Calculated properties

With MGGAC, we obtain for HKO2Se [P21/m] (keeping the KSeO2F lattice) a calculated direct band gap of 3.334 eV.